DFT results

- the aqueous oxidation of the Ge-H bond of Ge(GeH3)3-H (a cluster model of germanium) by H2O2 with NH3, 3 further explicit waters, etchant at 1 mol/L, its parts already together, one-step oxidation: PBE0-D3(BJ)/SMD//B3LYP-D4 (remark: this method missed its lab check) Gibbs free energy of association of the separated reactants into the reactant complex at 25 °C 20.4 kJ mol⁻¹, free-energy barrier relative to infinitely separated reactants, Ge-O forms, H-O forms, Ge-H breaks, O-O breaks, H transfer, 25 °C 120.0 kJ mol⁻¹, ΔG(separated reactants → product complex) at 25 °C -328.2 kJ mol⁻¹
- aqueous oxidation of the Si-Ge bond of Si(OH)-Ge at a corner of a ten-atom cage cut from silicon and capped with H, as on a (111) face, with Si elsewhere (a cluster model of SiGe) by peracetic acid, microsolvated by 3 additional H2O, c(etchant) = 1 mol/L, oxidation in multiple steps: r²SCAN-D4/SMD//B3LYP-D4 (remark: this method missed its lab check) Gibbs free energy of association of the separated reactants into the reactant complex at 25 °C 15.3 kJ mol⁻¹, G(TS1) − G(separated reactants) for Si–O bond formation with H transfer at 25 °C 64.1 kJ mol⁻¹, free energy ΔG of the reaction intermediate referenced to infinitely separated reactants (adduct, 25 °C) 58.4 kJ mol⁻¹, TS2 free energy at 25 °C referenced to infinitely separated reactants (Ge-O bond making, Si-Ge and O-O bond breaking) 51.5 kJ mol⁻¹, ΔG(separated reactants → product complex) at 25 °C -406.7 kJ mol⁻¹
- the aqueous cleavage of the Al-Sb bond of AlCl2(H2O)-SbH2 (a cluster model of AlSb) by H3PO4, 3 further explicit waters, etchant at 1 mol/L, a path on which the metal first binds the new group: PBE0-D3(BJ)/SMD//B3LYP-D4 (remark: this method missed its lab check; includes the metal's uptake of water; the metal may hold too few waters) Gibbs free energy of association of the separated reactants into the reactant complex at 25 °C -5.4 kJ mol⁻¹, G(TS1) − G(separated reactants) for Al–O bond formation with H transfer at 25 °C 19.5 kJ mol⁻¹, free energy at 25 °C of the intermediate with the bond unbroken and a new non-aqua ligand on the metal centre, relative to the isolated reactants -38.1 kJ mol⁻¹, Gibbs free energy of TS2 (Al–Sb bond cleavage with 2 H transfers) relative to the separated reactants at 25 °C 8.0 kJ mol⁻¹, ΔG(separated reactants → product complex) at 25 °C -92.8 kJ mol⁻¹
- aqueous SiF3-OSi(OH)3 + OH⁻ reaction (Si–O cleavage, SiO2 cluster model), 2 additional explicit water molecules, 1 M etchant, associative mechanism: r²SCAN-D4/SMD//B3LYP-D4 (remark: this method missed its lab check) Gibbs free energy of association of the separated reactants into the reactant complex at 25 °C -37.0 kJ mol⁻¹, G(TS1) − G(separated reactants) for Si–O bond formation with H transfer at 25 °C -25.9 kJ mol⁻¹, ΔG of the first intermediate (adduct) vs. separated reactants at 25 °C -97.5 kJ mol⁻¹, relative free energy at 25 °C of the adduct formed as the second intermediate, with the sum of the isolated reactants set to zero -59.8 kJ mol⁻¹, ΔG(separated reactants → TS3, 25 °C) for Si–O cleavage coupled with 2 H transfers -33.1 kJ mol⁻¹, ΔG(separated reactants → product complex) at 25 °C -92.2 kJ mol⁻¹
- Si–N bond cleavage by aqueous OH⁻ in the silicon nitride cluster model SiF3-N(SiH3)2, 6 additional explicit water molecules, 1 M etchant, associative mechanism: PBE0-D3(BJ)/SMD//B3LYP-D4 (remark: this method missed its lab check) Gibbs free energy of association of the separated reactants into the reactant complex at 25 °C 33.9 kJ mol⁻¹, ΔG of the first intermediate (adduct) vs. separated reactants at 25 °C -70.5 kJ mol⁻¹, relative free energy at 25 °C of the adduct formed as the second intermediate, with the sum of the isolated reactants set to zero -25.8 kJ mol⁻¹, Gibbs free energy of TS3 (3 H transfers) relative to the separated reactants at 25 °C 3.0 kJ mol⁻¹, ΔG(separated reactants → adduct IM3) at 25 °C -48.0 kJ mol⁻¹, ΔG(separated reactants → product complex) at 25 °C -89.1 kJ mol⁻¹
- aqueous reaction of HF with B(OH)2-OSi(OH)3 (a model cluster for borosilicate glass) that breaks the B–O bond, A-type (associative) path, +1 explicit H2O, 1 M etchant: r²SCAN-D4/SMD//B3LYP-D4 (remark: this method missed its lab check) Gibbs free energy of association of the separated reactants into the reactant complex at 25 °C 11.2 kJ mol⁻¹, G(TS1) − G(separated reactants) for B–F bond formation with H transfer at 25 °C 45.8 kJ mol⁻¹, ΔG of the first intermediate (adduct) vs. separated reactants at 25 °C 47.0 kJ mol⁻¹, Gibbs free energy of the second transition state (H transfer) relative to the separated reactants at 25 °C 60.5 kJ mol⁻¹, relative free energy at 25 °C of the adduct formed as the second intermediate, with the sum of the isolated reactants set to zero 11.0 kJ mol⁻¹, Gibbs free energy of TS3 (2 H transfers) relative to the separated reactants at 25 °C 43.5 kJ mol⁻¹
- the aqueous cleavage of the Si-N bond of Si(NH2)3-NH2 (a cluster model of silicon nitride) by F⁻, 2 further explicit waters, etchant at 1 mol/L, associative path: LC-ωPBE-D3(BJ)/SMD//B3LYP-D4 (remark: this method missed its lab check) Gibbs free energy of association of the separated reactants into the reactant complex at 25 °C 30.3 kJ mol⁻¹, G(TS1) − G(separated reactants) for Si–F formation at 25 °C 74.3 kJ mol⁻¹, ΔG of the first intermediate (adduct) vs. separated reactants at 25 °C 52.6 kJ mol⁻¹, Gibbs free energy of the second transition state (H transfer) relative to the separated reactants at 25 °C 50.9 kJ mol⁻¹, relative free energy at 25 °C of the adduct formed as the second intermediate, with the sum of the isolated reactants set to zero 42.1 kJ mol⁻¹, G(TS3, Si-N breaking) − ΣG(isolated reactants) at 25 °C 72.5 kJ mol⁻¹
- oxidation of the Ge-Ge bond of cluster-model germanium, GeH(OH)2-GeH3, by H2O2 with added HF in water, 3 additional explicit water molecules, 1 M preassociated etchant, stepwise oxidation: PBE0-D3(BJ)/SMD//B3LYP-D4 (remark: this method missed its lab check) Gibbs free energy of association of the separated reactants into the reactant complex at 25 °C 16.3 kJ mol⁻¹, G(TS1) − G(separated reactants) for Ge–O bond formation with H transfer at 25 °C 105.3 kJ mol⁻¹, ΔG of the first intermediate (adduct) vs. separated reactants at 25 °C 43.8 kJ mol⁻¹, Gibbs free energy change ΔG on going from the separated reactants to the second TS (Ge–F bond formation) at 25 °C 95.1 kJ mol⁻¹, relative free energy at 25 °C of the adduct formed as the second intermediate, with the sum of the isolated reactants set to zero 79.1 kJ mol⁻¹, Gibbs energy of the third transition state relative to the separated reactants (Ge-O forms, Ge-Ge breaks, O-O breaks and 2 H transfers, 25 °C) 109.8 kJ/mol